First-principles data

[WC] Co8Cu (space group I4/mmm): density of electronic states g(E) within roughly 0.4 eV on either side of the Fermi level = 1.094 states/eV per atom, electron spin polarization in an energy window around EF = -64.97 %, maximum atom-resolved spin moment = 1.607 μB